First-principles data

compound & symmetry & method & mean atomic volume [Å³ per atom] \\
\hline
IrCa$_{2}$ & Cmce & r2SCAN meta-GGA & 26.8 \\
HgTl$_{2}$F$_{4}$ & P4/mmm & r2SCAN meta-GGA & 18.0 \\
U2GeAsTe2 & P42/mmc & r2SCAN meta-GGA & 25.9 \\
ZnPt$_{3}$Sc$_{2}$ & P4/mmm & r2SCAN meta-GGA & 16.5 \\
Al$_{2}$BaSe$_{4}$ & Cccm & HSE06 hybrid DFT & 29.3 \\
UGdN$_{2}$ & R-3m & r2SCAN meta-GGA & 15.1 \\
ZrMgF$_{6}$ & P4$_{2}$/mcm & r2SCAN meta-GGA & 11.1 \\
VDy$_{2}$O$_{5}$ & P2$_{1}$/c & r²SCAN+U & 13.4 \\